Simulation summary

HSE06 run on ordered Rb0.2Na0.8I (C2/m), (010) face, 9.3 Å film finished: electron affinity = 1.99 eV
r2SCAN run on Pt3HfS8 (C2/m), sheet, 2 layers finished: electron affinity = 5.22 eV
MS0 run on MnGeCl4 (C2/m), sheet, 1 layer finished: electron affinity = 3.46 eV
LDA run on In2GeTe (I-42d), (110) face, 9.0 Å film finished: electron affinity = 3.95 eV
PBEsol run on Al2CO (I-42d), (110) face, 4.7 Å film finished: electron affinity = 4.43 eV
r2SCAN run on CoSbS3 (C2/m), sheet, 2 layers finished: electron affinity = 5.15 eV
HSE06 run on IrLi2Cl6 (R-3), sheet, 1 layer (remark: doubtful) finished: electron affinity = 6.80 eV
r2SCAN run on In2Sr3P4 (Pnnm), (001) face, 8.6 Å film finished: electron affinity = 3.02 eV